{"compound": "NaGaBi", "space_group": "C2/m", "method": "DFT (PBEsol)", "theoretical band gap [eV]": 0.00}
{"compound": "TaV5Nb", "space_group": "P-1", "method": "HSE06 hybrid DFT", "theoretical band gap [eV]": 0.00}
{"compound": "Cu3AsS4", "space_group": "Pc", "measured": "Cu3AsS4 (phase not stated): band gap = 1.24 eV (298 K)", "method": "DFT-LDA", "theoretical band gap [eV]": 0.00}
{"compound": "Sn7S5SeTe", "space_group": "R3m", "system": "on the lattice of Pb7S5SeTe", "method": "HSE06 hybrid DFT", "theoretical band gap [eV]": 0.54}